DFT-r2SCAN gives a lithium atom occupying a titanium lattice site in L12 Co3Ti (Pm-3m, #221) (1 in 8) (remark: doubtful) a lattice parameter a of 3.585 angstrom, a mean distance between the dopant and its 12 nearest neighbours of 2.505 angstrom and a ΔV_atom/V_atom of -0.136 %.
PET-OMat-S (machine-learned potential) predicts that Ni substituting for Zn in Sr3ZnN (R-3m) (1 in 7) has an energy of substitution of 1.06 eV.
DFT-r2SCAN predicts that the (100) surface of Sr5S4Se (C2/m) (12.3 Å film) has an E_vac − E_CBM of 2.30 eV.
DFT-PBEsol predicts that a magnesium atom occupying a hafnium lattice site in cotunnite hafnium oxide (1 in 8) has an energy of substitution of 7.00 eV.
r²SCAN+D3(BJ) gives a lithium atom occupying a sodium lattice site (site 2 of 2) in SnCdNa2S4 (I-4, #82) (1 in 8) an energy of substitution of 0.15 eV.
TM predicts that Zr6HfSc (Amm2, #38) has an average DOS within approximately ±0.4 eV of the Fermi level of 0.984 states/eV per atom.
DFT (LDA) gives PbSrTeO6 (P312, #149) a theoretical maximum bandgap in the neighbourhood of the Fermi energy of 1.890 eV and a theoretical HOMO-LUMO energy gap ΔEHL of 1.890 eV.
DFT-PBEsol predicts that Pt3U(0001) surface (P6_3/mmc, #194) (5.0 Å film) has an avg. NN distance rNN of 2.806 angstrom, a slab thickness between the outermost nuclei of 2.387 angstrom and a smallest interatomic separation of 2.797 angstrom.
r²SCAN+D3(BJ)-ATM gives Cu9ScCa2(100) surface (C2/m, #12) (12.2 Å film) an E_surf of 1.30 J/m2.
DFT-PBEsol predicts that RuSc4Mg3(110) surface (P4/mmm, #123) (4.5 Å film) has a work function of 3.44 eV.
HISS gives SnNaF2Cl (P2_1/m, #11) a theoretical maximum bandgap in the neighbourhood of the Fermi energy of 5.078 eV and a theoretical HOMO-LUMO energy gap ΔEHL of 5.078 eV.
DFT (LDA) predicts that an indium atom occupying a zinc lattice site in ZnAu3Ba4 (Pmm2, #25) (1 in 4) (remark: doubtful: it includes the strain energy of another functional's geometry) has an energy of substitution of -0.63 eV.
vdW-DF-cx gives a tin atom occupying a titanium lattice site in VTiO3 (R-3, #148) (1 in 8) a total spin magnetic moment of the cell of 0.000 Bohr magnetons and a largest on-site spin moment of 2.074 Bohr magnetons.
DFT-r2SCAN gives the (11-20) surface of BaSrO2 (P-6m2) (7.3 Å film) an E_vac − E_CBM of 0.69 eV.
WC predicts that Ag4Sb3AsSe4 (Pm) (remark: doubtful: it includes the strain energy of another functional's geometry) has a formation energy per atom of -0.02 eV per atom.
DFT-r2SCAN gives CrNb5(010) surface (Cmmm, #65) (13.4 Å film) an avg. NN distance rNN of 2.657 angstrom, a slab thickness between the outermost nuclei of 11.05 angstrom and a smallest interatomic separation of 2.553 angstrom.
r²SCAN+D3(BJ)-ATM+SOC gives MoNbTi(11-20) surface (P3m1, #156) (4.5 Å film) (remark: doubtful: it includes the strain energy of another functional's geometry) an E_surf of 2.60 J/m2.
DFT (LDA) predicts that a hafnium atom occupying a zinc lattice site in chalcopyrite zinc tin phosphide (1 in 8) (remark: doubtful: it includes the strain energy of another functional's geometry) has an energy of substitution of 0.84 eV.
DFT-HSE06 gives Zn3BeSe4 (P-43m, #215) a theoretical maximum bandgap in the neighbourhood of the Fermi energy of 2.928 eV and a theoretical HOMO-LUMO energy gap ΔEHL of 2.928 eV.
optPBE-vdW predicts that Mo4WN5 (P-6m2, #187) has an average DOS within approximately ±0.4 eV of the Fermi level of 0.580 states/eV per atom.
DFT-HSE06 gives La2PtAuGe4 (P-1) (remark: doubtful: it includes the strain energy of another functional's geometry) a formation energy per atom of -0.89 eV per atom.
r²SCAN+D3(BJ) predicts that Mo2WS6 (Cm, #8) (remark: doubtful) has an electron effective mass of 0.59 mₑ.
rSCAN gives a neutral selenium-on-sulfur antisite in Li4SSe (P4/mmm, #123) (48-atom cell, from the pure elements) (remark: doubtful: it includes the strain energy of another functional's geometry) a defect formation enthalpy ΔHf of 0.27 eV.
DFT-r2SCAN gives a neutral Hg-on-S antisite (site 5 of 6) in Cd4HgZnS6 (P3m1) (36-atom cell) a mean outward relaxation of the nearest neighbours around the defect of 0.233 angstrom and a largest atomic shift in the host crystal of 0.443 angstrom.